Computed values

## MoSn4S8Se2 in P3m1
rev-vdW-DF2 results
average DOS within approximately ±0.4 eV of the Fermi level: 0.212 states/eV per atom

## C9Cl5N in P-1
TASK results
hole effective mass m_h* harmonically averaged over directions: 3.314 m₀